{"formula": "Zr2TiSe6", "case": "neutral Se monovacancy (V_Se) in a sheet, 36-site supercell", "xc": "r2SCAN", "work function [eV]": 5.09}
{"formula": "Fe2ZrSi2", "sg": "No. 139", "case": "(1 0 0) face, 7.6 Å thick film", "xc": "PBEsol", "mean distance to the nearest neighbour [Å]": 2.344, "distance between the film's outermost nuclei [Å]": 5.935, "shortest distance between two atoms [Å]": 2.189}